Simulation summary

We ran PBEsol on SnCSi22 in Amm2, no. 38 and found that its ΔH_mix relative to SnSi11 (Pmm2) and CSi11 (Pmm2) is 0.614 meV/atom.